crystal, case, functional, remark, result
"amorphous Si2N2O with 1.7 NH2, 3.4 OH and 3.4 NH per nm²", "reaction Ge2H6 → Ge2H5* + H* (with the H going to the surface's N or O, opening one of the surface's Si-N bonds), 1.18 nm² cell, gas at 10 Pa", transition-state theory on optB88-vdW//r2SCAN+rVV10, r2SCAN+rVV10 missed its lab check on sticking probabilities; an unconfirmed saddle; its edge-sharing tetrahedra may be unusually reactive; one patch of a glass that a learned potential made; the saddle may be that of another motion; the slab has a lower form; with estimated vibrations, "Arrhenius activation energy of the reaction from the adsorbed state (250 °C) 1.51 eV; log10 of the rate constant of the reaction from the adsorbed state in s⁻¹ (250 °C) -3.4; log10 of the reverse rate constant in s⁻¹ (250 °C) 2.3; log10 of the forward rate per site in s⁻¹, ignoring the reverse reaction (250 °C) -10.6"
clean Mo(110) surface, "reaction Mo(C6H6)2 → C12H11Mo* + H* (by C-H scission) at a full inhibitor layer of butanethiol (bound by BuSH → C4H9S* + ½ H2; 5.9 per nm²), 10 Pa gas pressure, 1.54 nm² cell", transition-state theory on optB88-vdW//r2SCAN+rVV10, "not checked against measurements; from a constrained structure, not a true saddle; the inhibitors move aside, over an unknown barrier; with estimated vibrations", Arrhenius activation energy of the reaction from the adsorbed state (250 °C) 6.70 eV; log10 of the rate constant of the reaction from the adsorbed state in s⁻¹ (250 °C) -52.8
bare Cu(111), "reaction [C4H9O3P]H* + RuO4 → [C4H9O3P]ORuO2(OH)* at a full inhibitor layer of butylphosphonic acid (bound by BuPO3H2 → PC4H10O3* + ½ H2; 5.4 per nm²), 1.48 nm² cell, gas at 10 Pa", transition-state theory on r2SCAN+rVV10, "not checked against measurements; the adsorbed precursor is ionized, so this holds only at about one per cell; with estimated vibrations", Arrhenius activation energy of the reaction from the adsorbed state (250 °C) 1.11 eV; log10 of the prefactor of the reaction from the adsorbed state in s⁻¹ (250 °C) 11.6; log10 of the rate constant of the reaction from the adsorbed state in s⁻¹ (250 °C) 0.8
bare Co(0001), "reaction CoCp2 → C10H9Co* + H* (by C-H scission; CoCp2 = bis(cyclopentadienyl)cobalt) at a full inhibitor layer of (dimethylamino)trimethylsilane (bound by SiMe3(NMe2) → SiC5H14N* + ½ H2; 2.0 per nm²), less one molecule per cell,, 1.47 nm² cell, gas at 10 Pa", transition-state theory on optB88-vdW//r2SCAN+rVV10, not checked against measurements; its electronic state is in doubt; with estimated vibrations, Arrhenius activation energy of the reaction from the adsorbed state (250 °C) 0.30 eV; log10 of the rate constant of the reaction from the adsorbed state in s⁻¹ (250 °C) 8.3; log10 of the reverse rate constant in s⁻¹ (250 °C) 4.8; log10 of the reaction probability per collision (250 °C) 0.0
"methylated a-SiO₂ slab modeling SiOCH, bearing 2.8 Si-CH₃ groups and 1.4 OH groups per nm²", "reaction O-H* + Ru(EtCp)2 → O-Ru(EtCp)* + EtCpH (Ru(EtCp)2 = bis(ethylcyclopentadienyl)ruthenium) at a full inhibitor layer of pivalic acid (bound by tBuCOOH + OH* → C5H9O2* + H2O; 0.7 per nm²), 10 Pa gas pressure, 1.45 nm² cell", transition-state theory on r2SCAN+rVV10, not checked against measurements; one patch of a glass that a learned potential made; the slab may have a lower form; with estimated vibrations, Arrhenius activation energy of the reaction from the adsorbed state (250 °C) 2.40 eV; log10 of the prefactor of the reaction from the adsorbed state in s⁻¹ (250 °C) 13.2; log10 of the rate constant of the reaction from the adsorbed state in s⁻¹ (250 °C) -10.0; log10 of the reverse rate constant in s⁻¹ (250 °C) 7.3; Arrhenius activation energy of desorption of the gaseous product (250 °C) 1.30 eV; log10 of the prefactor of desorption of the gaseous product in s⁻¹ (250 °C) 19.2
amorphous Si₃N₄ with 4.3×10¹⁴ cm⁻² NH₂ and 4.3×10¹⁴ cm⁻² NH, "reaction imidazole → N2C3H3* + H* (by N-H scission, opening one of the surface's Si-N bonds), 10 Pa gas pressure, 1.16 nm² cell", transition-state theory on ωB97M-V//r2SCAN+rVV10, r2SCAN+rVV10 missed its lab check on sticking probabilities; its edge-sharing tetrahedra may be unusually reactive; one patch of a glass that a learned potential made; the slab has a lower form, "Arrhenius activation energy of the reaction from the adsorbed state (250 °C) 1.06 eV; log10 of the rate constant of the reaction from the adsorbed state in s⁻¹ (250 °C) 2.3; log10 of the reverse rate constant in s⁻¹ (250 °C) 3.8; log10 of the forward rate per site in s⁻¹, ignoring the reverse reaction (250 °C) -2.3"
amorphous Al2O3 with 7.2 OH per nm², "reaction [C5H7O2]* + HfCl4 → Cl* + [C5H7O2]HfCl3* at a full inhibitor layer of acetylacetone (enol) (bound by Hacac + OH* → C5H7O2* + H2O; 3.6 per nm²), 1.11 nm² cell, gas at 10 Pa", transition-state theory on optB88-vdW//r2SCAN+rVV10, not checked against measurements; an unconfirmed saddle; one patch of a glass that a learned potential made; the slab has a lower form; with estimated vibrations, Arrhenius activation energy of the reaction from the adsorbed state (250 °C) 1.41 eV; log10 of the rate constant of the reaction from the adsorbed state in s⁻¹ (250 °C) -0.5; log10 of the reaction probability per collision (250 °C) -2.0
a-HfO₂ with an OH site density of 6.7 sites/nm², "reaction Hf(NMe2)4 → HfC8H24N4(H)* (in which the surface's O-H bond parts, with what it took from the surface in brackets; Hf(NMe2)4 = tetrakis(dimethylamido)hafnium) at a full inhibitor layer of trichloro(propyl)silane (bound by Si(nPr)Cl3 + H* → SiC3H7Cl2* + HCl; 2.5 per nm²), 10 Pa gas pressure, 1.19 nm² cell", transition-state theory on optB88-vdW//r2SCAN+rVV10, not checked against measurements; one patch of a glass that a learned potential made; with estimated vibrations, "Arrhenius activation energy of the reaction from the adsorbed state (250 °C) 0.42 eV; log10 of the rate constant of the reaction from the adsorbed state in s⁻¹ (250 °C) 5.5; log10 of the forward rate per site in s⁻¹, ignoring the reverse reaction (250 °C) -0.1"
clean W(110) surface, "reaction Hf(NMe2)4 → Hf(NMe2)3* + NMe2* (Hf(NMe2)4 = tetrakis(dimethylamido)hafnium) at a full inhibitor layer of trichloro(propyl)silane (bound by Si(nPr)Cl3 → SiC3H7* + 3 Cl*; 1.3 per nm²), 10 Pa gas pressure, 1.48 nm² cell", transition-state theory on optB88-vdW//r2SCAN+rVV10, "not checked against measurements; from a constrained structure, not a true saddle; the inhibitors move aside, over an unknown barrier; with estimated vibrations", "Arrhenius activation energy of the reaction from the adsorbed state (250 °C) 0.25 eV; log10 of the rate constant of the reaction from the adsorbed state in s⁻¹ (250 °C) 10.4; log10 of the reverse rate constant in s⁻¹ (250 °C) 4.6; log10 of the forward rate per site in s⁻¹, ignoring the reverse reaction (250 °C) 4.1"
"TiN(111), with a full layer of O in the places of the next N, and H on one O in three, carrying the product of O-H* + RuCp2 → O-Ru(C5H5)* + CpH", "reaction Ru(C5H5)* + H2 → RuH(C5H5)* + H* (with that H on an atom that held the fragment), 10 Pa gas pressure, 0.93 nm² cell", transition-state theory on rev-vdW-DF2//r2SCAN+rVV10, not checked against measurements, "Arrhenius activation energy of the reaction from the adsorbed state (250 °C) 0.75 eV; log10 of the rate constant of the reaction from the adsorbed state in s⁻¹ (250 °C) 4.5; log10 of the reverse rate constant in s⁻¹ (250 °C) 12.8; log10 of the forward rate per site in s⁻¹, ignoring the reverse reaction (250 °C) -3.3"
"Si(100)-(2×1), with one H on each dimer atom", "reaction [C4H9O3P]H* + HfCl4 → [C4H9O3P]HfCl3* + HCl at a full inhibitor layer of butylphosphonic acid (bound by BuPO3H2 + H* → PC4H10O3* + H2; 5.1 per nm²), less one molecule per cell,, 1.18 nm² cell, gas at 10 Pa", transition-state theory on rev-vdW-DF2//r2SCAN+rVV10, "not checked against measurements; from a constrained structure, not a true saddle; the products lie above the transition state; with estimated vibrations", Arrhenius activation energy of the reaction from the adsorbed state (250 °C) 1.05 eV; log10 of the rate constant of the reaction from the adsorbed state in s⁻¹ (250 °C) 3.0; log10 of the reaction probability per collision (250 °C) -7.6
amorphous TiO2 with 4.1 OH per nm², "reaction O-H* + HfI4 → O-HfI3* + HI, 1.46 nm² cell, gas at 10 Pa", transition-state theory on HSE06-D3(BJ)//r2SCAN+rVV10, r2SCAN+rVV10 missed its lab check on sticking probabilities; one patch of a glass that a learned potential made, Arrhenius activation energy of the reaction from the adsorbed state (250 °C) 0.55 eV; log10 of the rate constant of the reaction from the adsorbed state in s⁻¹ (250 °C) 7.6; log10 of the reverse rate constant in s⁻¹ (250 °C) 10.8; log10 of the reaction probability per collision (250 °C) 0.0
clean Pt(111) surface, "reaction Ru(tmm)(CO)3 → Ru(tmm)(CO)2* + CO* (Ru(tmm)(CO)3 = tricarbonyl(trimethylenemethane)ruthenium) at a full inhibitor layer of (dimethylamino)trimethylsilane (bound by SiMe3(NMe2) → SiC5H14N* + ½ H2; 1.8 per nm²), less one molecule per cell,, 10 Pa gas pressure, 1.67 nm² cell", transition-state theory on rev-vdW-DF2//r2SCAN+rVV10, not checked against measurements; with estimated vibrations, "Arrhenius activation energy of the reaction from the adsorbed state (250 °C) 0.34 eV; log10 of the rate constant of the reaction from the adsorbed state in s⁻¹ (250 °C) 9.8; log10 of the reverse rate constant in s⁻¹ (250 °C) 8.9; log10 of the forward rate per site in s⁻¹, ignoring the reverse reaction (250 °C) 4.2"
native-oxide model for ruthenium consisting of a disordered RuO₂ layer on Ru(0001) with 3.8 OH per square nanometre, "reaction OH* + H2 → H* + H2O, 10 Pa gas pressure, 1.57 nm² cell", transition-state theory on r2SCAN+rVV10, this method missed its lab check on barriers; one patch of a glass that a learned potential made, Arrhenius activation energy of the reaction from the adsorbed state (250 °C) 0.52 eV; log10 of the prefactor of the reaction from the adsorbed state in s⁻¹ (250 °C) 12.2; log10 of the rate constant of the reaction from the adsorbed state in s⁻¹ (250 °C) 7.2; log10 of the reverse rate constant in s⁻¹ (250 °C) 2.7; log10 of the reaction probability per collision (250 °C) -6.2
a-Ta₂O₅ with an OH site density of 4.7 sites/nm², "reaction C6H6N* + H2 → aniline + H* at a full inhibitor layer of aniline (bound by aniline + OH* → C6H6N* + H2O; 3.9 per nm²), 10 Pa gas pressure, 1.27 nm² cell", transition-state theory on HSE06-D3(BJ)//r2SCAN+rVV10, r2SCAN+rVV10 missed its lab check on layers' densities and losses; one patch of a glass that a learned potential made; the slab has a lower form, Arrhenius activation energy of the reaction from the adsorbed state (250 °C) 1.28 eV; log10 of the rate constant of the reaction from the adsorbed state in s⁻¹ (250 °C) -0.9; log10 of the reverse rate constant in s⁻¹ (250 °C) 8.8; Arrhenius activation energy of desorption of the gaseous product (250 °C) 0.75 eV; log10 of the rate constant of desorption of the gaseous product in s⁻¹ (250 °C) 11.0; log10 of the reaction probability per collision (250 °C) -15.1
clean Ru(0001) surface, "reaction RuCp2 → C10H9Ru* + H* (by C-H scission; RuCp2 = bis(cyclopentadienyl)ruthenium) at a full inhibitor layer of acetylacetone (enol) (bound by Hacac → C5H7O2* + ½ H2; 2.5 per nm²), 10 Pa gas pressure, 1.57 nm² cell", transition-state theory on rev-vdW-DF2//r2SCAN+rVV10, "not checked against measurements; the inhibitors move aside, over an unknown barrier; with estimated vibrations", Arrhenius activation energy of the reaction from the adsorbed state (250 °C) 1.24 eV; log10 of the rate constant of the reaction from the adsorbed state in s⁻¹ (250 °C) 0.1; log10 of the reverse rate constant in s⁻¹ (250 °C) 10.2; log10 of the reaction probability per collision (250 °C) -10.5